Simulation summary

Calculations on the (11-20) surface of InAlO3 (space group R3c) (7.8 Å film) with PBE yield a mean nearest-neighbor separation of 1.914 Å, a film thickness (nucleus to nucleus) of 7.105 Å and a minimum nearest-neighbour distance of 1.811 Å.